First-principles data

formula & symmetry & system & method & calculated band gap [eV] \\
\hline
TaMo3S5Te3 & Pm & +1.6% uniaxial strain along [100] & PBE+D3(BJ) & 0.00 \\